First-principles data

rVV10 run on UO2H2 (R-3m) finished: formation enthalpy = -1.59 eV atom⁻¹
SG4 run on MgBeSnPbP4 (Aem2) finished: formation enthalpy = -0.07 eV atom⁻¹
HSE run on NiAuPd3Al (P-6m2) (remark: doubtful: it includes the strain energy of another functional's geometry) finished: formation enthalpy = -0.34 eV atom⁻¹
GGA-PBEsol run on Au-Ag-Sn compound AuAgSn4 (Fd-3m) finished: formation enthalpy = -0.07 eV atom⁻¹
N12 run on LiBa2AgAs2 (lithium barium silver arsenide) (P-6m2) finished: formation enthalpy = -0.74 eV atom⁻¹
GGA-PBEsol run on YGeTaO6 (P4_2nm) finished: formation enthalpy = -2.72 eV atom⁻¹
RPA@r2SCAN run on AuHSe (P-1) (remark: doubtful: it includes the strain energy of another functional's geometry) finished: formation enthalpy = 0.18 eV atom⁻¹
SevenNet-l3i5 (machine-learned potential) run on Al3B5N5As3 (P3m1) (remark: doubtful: it includes the strain energy of another functional's geometry) finished: formation enthalpy = -0.10 eV atom⁻¹
r2SCAN+D3(BJ) run on Cs2InF5 (cesium indium fluoride) (P4/mmm) (remark: doubtful: it includes the strain energy of another functional's geometry) finished: formation enthalpy = -2.98 eV atom⁻¹
BEEF-vdW run on Mg3Cd2ZnS6 (magnesium cadmium zinc sulfide) (P-4m2) finished: formation enthalpy = -1.13 eV atom⁻¹
vdW-DF-cx run on ordered Cd0.125Zn0.875O (P3m1) (remark: doubtful: it includes the strain energy of another functional's geometry) finished: formation enthalpy = -1.54 eV atom⁻¹
HSE run on Y2ZnPtO6 (C2/m) finished: formation enthalpy = -2.32 eV atom⁻¹
DFT-LDA run on TaNiGe (Imm2) finished: formation enthalpy = -0.45 eV atom⁻¹
HSE run on Zr2Nb2Ge3 (zirconium niobium germanide) (C2/m) finished: formation enthalpy = -0.53 eV atom⁻¹
r²SCAN run on Ag-Tl compound Ag8Tl (I4/mmm) finished: formation enthalpy = 0.04 eV atom⁻¹
r²SCAN run on Pb2Sn2HgS5 (Cm), Cm order with 62% unlike pairs finished: formation enthalpy = -0.47 eV atom⁻¹
r2SCAN+D3(BJ)-ATM run on Mo2Pd2GeSi (Pmc2_1) (remark: doubtful: it includes the strain energy of another functional's geometry) finished: formation enthalpy = -0.26 eV atom⁻¹
HSE run on InBNSb (P3m1) (remark: doubtful: it includes the strain energy of another functional's geometry) finished: formation enthalpy = 0.43 eV atom⁻¹
RPA@r2SCAN run on Nb-Pt-Pd compound Nb2PtPd3 (Pmm2) finished: formation enthalpy = -0.55 eV atom⁻¹
SOGGA run on La-Pd-Au-Ag compound La2PdAuAg4 (P1), P1 order with 33% unlike pairs (remark: doubtful: it includes the strain energy of another functional's geometry) finished: formation enthalpy = -0.32 eV atom⁻¹
PET-OMat-S (machine-learned potential) run on La-Zn-In compound LaZn2In (Fm-3m) finished: formation enthalpy = -0.40 eV atom⁻¹
GGA-PBEsol run on Fe7Sn7F34 (C2/m) (remark: not the ground state) finished: formation enthalpy = -2.16 eV atom⁻¹
PET-OMat-S (machine-learned potential) run on Gd-Au-Mg compound GdAu2Mg (Fm-3m) finished: formation enthalpy = -0.78 eV atom⁻¹
MS-B86bl run on Sb2Ga2Se3Te3 (P2/m) (remark: doubtful: it includes the strain energy of another functional's geometry) finished: formation enthalpy = -0.15 eV atom⁻¹